{"compound": "tetragonal Al3PAs2", "space_group": "I-4m2, No. 119", "method": "r2SCAN+rVV10", "stiffness matrix element C33 [GPa]": 124.2, "stiffness matrix element C44 [GPa]": 60.51, "νH": 0.262, "hardness (Vickers, empirical estimate) [GPa]": 7.063, "polycrystalline longitudinal sound velocity [km/s]": 6.625, "isotropic aggregate VS [km/s]": 3.762}
{"compound": "defect chalcopyrite CdAl2Te4", "method": "PBE0", "calculated band-gap energy [eV]": 3.0}
{"compound": "TaSnS4", "system": "sheet", "method": "DFT (PBE)", "formation energy per atom [eV per atom]": -0.7}
{"compound": "cubic CdInGe", "space_group": "F-43m, No. 216", "method": "DFT (PBE)", "volume per atom [A^3/atom]": 26}